Task: estimate the PET-OMat-S (machine-learned potential) result for tetragonal Lu₂N (space group I4₁/amd, tetragonal).
Answer: formation energy per atom -1.2 eV per atom

Q: What does HSE06 give for hexagonal TiRhAs (space group P-62m, hexagonal)?
A: The formation energy per atom is -1.0 eV per atom.

Task: estimate the MACE-MPA-0 (machine-learned potential) result for MgHg4Se4Te (space group I-4m2).
Answer: formation energy per atom -0.4 eV per atom

Q: What does vdW-DF-cx give for rhombohedral TaWMoAs₃ (space group R3, rhombohedral) (remark: doubtful: it includes the strain energy of another functional's geometry)?
A: The formation energy per atom is -0.2 eV per atom.

Q: What does vdW-DF-cx give for hexagonal TaWS₄ (space group P-6m2, hexagonal)?
A: The formation energy per atom is -1.1 eV per atom.

Q: What does WC give for triclinic K₄NiP₂S₈ (space group P-1, triclinic) (remark: doubtful: it includes the strain energy of another functional's geometry)?
A: The formation energy per atom is -0.8 eV per atom.

Task: estimate the MACE-MPA-0 (machine-learned potential) result for Co2Ge2Si (space group P-3m1).
Answer: formation energy per atom -0.2 eV per atom

Q: What does PBEsol give for tetragonal Mg₂Sc₃Ag (space group P4/mmm, tetragonal)?
A: The formation energy per atom is -0.1 eV per atom.